{"formula": "Li4CaN2", "sg": "R-3m, no. 166", "xc": "PET-OMat-S (machine-learned potential)", "elastic modulus C11 [GPa]": 89.21, "elastic modulus C12 [GPa]": 32.37, "elastic modulus C13 [GPa]": 6.81, "elastic modulus C33 [GPa]": 158.2, "elastic modulus C44 [GPa]": -15.31}
{"formula": "FrCsAg2Te2", "sg": "P-3m1, no. 164", "xc": "PET-MAD-S 1.6 (machine-learned potential)", "elastic modulus C44 [GPa]": 9.68, "polycrystalline Poisson's ratio ν (Hill average)": 0.293, "polycrystalline longitudinal sound velocity [km/s]": 2.558, "v_t (polycrystal) [km/s]": 1.384, "Debye temperature from elastic wave velocities [K]": 136.0}
{"formula": "SrAl2O4", "sg": "Pnma", "xc": "SevenNet-0 (machine-learned potential)", "lowest zone-center optical phonon frequency (negative if imaginary) [cm⁻¹]": 95.94}
{"formula": "Sr2SeH2", "sg": "I4/mmm, no. 139", "case": "+2.25% shear strain between [110] and [001]", "xc": "TASK", "computed E_g (direct) [eV]": 3.829}